Calculated properties

We ran DFT-PBEsol on rhombohedral lithium antimonate(112̄0) in R3̄ (thickness t = 10.4 Å) and found that its surface energy σ is 1.3 J/m².

When polar orthorhombic zirconia(1 0 0) (thickness t = 7.9 Å) is calculated with rigid-ion Morse (force field), the surface energy σ is 2.1 J/m². Experiment gives ZrO2 (amorphous) a mean surface energy of 0.5 J/m² (surface in air, drop solution calorimetry).

We ran DFT-PBEsol on the (010) surface of Si2COS in Cc (12.3 Å film) and found that its surface energy σ is 1.1 J/m².

When the (100) surface of alpha-ZrSi in Pnma (6.9 Å film) is calculated with PET-OMAD-S (machine-learned potential), the surface energy σ is 2.4 J/m².

When γ-copper(I) bromide(1 1 0) (thickness t = 7.9 Å) is calculated with PET-OMAD-S (machine-learned potential), the surface energy σ is 0.1 J/m².

When rhombohedral ZnBeS₂(112̄0) in R3m (thickness t = 3.6 Å) is calculated with PET-OMat-S (machine-learned potential), the surface energy σ is 0.3 J/m².

When the (11-20) surface of In3PAsSb in P3m1 (4.3 Å film) is calculated with DFT-PBEsol, the surface energy σ is 0.4 J/m².

When magnesium oxide(1 1 0) (thickness t = 16.5 Å) is calculated with DFT-PBE, the surface energy σ is 2.1 J/m². In experiments on MgO (Fm-3m), the mean surface energy is 1 J/m² (298 K, in vacuum).

We ran DFT-PBEsol on the (110) surface of HfZrN2 in P4/mmm (4.5 Å film) and found that its surface energy σ is 1.7 J/m².

When trigonal In₃PAs₂(112̄0) in P3m1 (thickness t = 8.5 Å) is calculated with PET-OMat-S (machine-learned potential), the surface energy σ is 0.5 J/m².

We ran DFT-PBE on copper(0 0 1) (thickness t = 7.1 Å) (remark: doubtful: it includes the strain energy of another functional's geometry) and found that its surface energy σ is 1.5 J/m². In experiments on Cu (Fm-3m), the mean surface energy is 1.725 J/m² (crystal-vapor).

We ran DFT (r2SCAN) on rhombohedral ZrMg(112̄0) in R3̄m (thickness t = 10.6 Å) and found that its surface energy σ is 1.4 J/m².